## amorphous mixed oxide of indium, gallium and zinc in the atomic proportions 3:2:1, In atom (bonded to 6 O at 2.13 to 2.34 Å), undefected host, quenched structure no. 7
DFT (r2SCAN) results
remark: such values missed their lab check, which had only other elements; a learned potential made the glass; the sign means little, as η is near 1
¹¹⁵In NMR quadrupolar coupling parameter C_Q: -82 MHz
electric field gradient asymmetry parameter: 0.94